crystal & symmetry & system & method & remark & result \\
\hline
TiMo2SiC4 & P3m1 & P3m1 order with 30% unlike pairs & SevenNet-l3i5 (machine-learned potential) & - & E$_f$ 0.12 eV/atom \\
BSnN$_2$Cl & I$\bar{4}$m2 & - & PBEsol & doubtful: the cell is unstable against strain in DFT & single-crystal elastic constant C11 119.5 GPa; single-crystal elastic constant C12 140.2 GPa; single-crystal elastic constant C13 86.89 GPa; single-crystal elastic constant C33 286.9 GPa; single-crystal elastic constant C44 29.47 GPa \\
Sn2Ge3Si7 & P3m1 & - & PBEsol & - & E$_f$ 0.10 eV/atom \\
CoMnS & F$\bar{4}$3m & - & PBE & - & E$_f$ -0.03 eV/atom \\
WMo3S6Se2 & Pmm2 & +1.2% shear strain between [100] and [001] & vdW-DF-cx & - & strain energy per atom 0.692 meV atom⁻¹; σ$_{shear}$ 1.009 GPa \\
ordered Zr$_{0.5}$Ti$_{0.5}$O$_2$ & Cmmm & (001) plane strained biaxially by +1% & rigid-ion Morse (force field) & - & strain energy per atom 3.289 meV atom⁻¹; mean in-plane stress σ$_∥$ (positive = tensile) 4.481 GPa \\
Ho$_2$KRbS$_4$ & C2/m & - & HSE06 & - & maximum spin magnetic moment on a single atom 4.000 μB \\
Al$_2$InN$_3$ & Cmc2$_1$ & under biaxial strain of +2% in the (001) plane, other dimensions fixed & PBE & - & hole conductivity effective mass (directional harmonic mean) 0.547 m_e; strain energy per atom 11.95 meV atom⁻¹; mean in-plane stress σ$_∥$ (positive = tensile) 7.715 GPa \\
Ir$_3$WO$_8$ & R$\bar{3}$ & (0001) plane strained biaxially by +1.2% & PBEsol & - & V/N 9.9 Å³/atom \\
silicon carbide & P$\bar{6}$m2 & under biaxial strain of +3.6% in the (0001) plane, other dimensions fixed & GFN1-xTB (tight binding) & - & strain energy per atom 70.82 meV atom⁻¹; mean in-plane stress σ$_∥$ (positive = tensile) 18.16 GPa \\
MnCrLi$_2$O$_4$ & C2/c & - & PBE+U & - & maximum spin magnetic moment on a single atom 3.840 μB \\
AgAl & P-6m2 & +2.4% biaxial strain in the (0001) plane & r2SCAN+D3(BJ) & - & calculated electronic band gap 0.00 eV \\
In2GaYN4 & Pm & +1% uniaxial strain along [001] & r2SCAN & - & unit-cell parameter a 5.495 Å; lattice parameter b 3.508 Å; unit cell dimension c 6.260 Å; volumetric mass density 6.114 g cm⁻³; average nearest-neighbor distance ⟨d$_{NN}$⟩ 2.075 Å; minimum distance from In to its nearest neighbors 2.156 Å \\
YH2F & P4/mmm & - & HSE06@PBE & - & calculated electronic band gap 3.76 eV \\
In$_2$Sc$_2$YN$_5$ & P$\bar{1}$ & - & PBEsol & - & electron band mass 0.44 m_e \\
PbEuTe$_2$ & R$\bar{3}$m & - & PBE & - & magnetization M 1.75 μB per atom \\